Computed values

formula & symmetry & method & lowest optical phonon at the zone centre (negative if imaginary) [cm⁻¹] \\
\hline
NaBiTe$_{2}$ & R$\bar{3}$m & DFT-HSE06 & 58.84 \\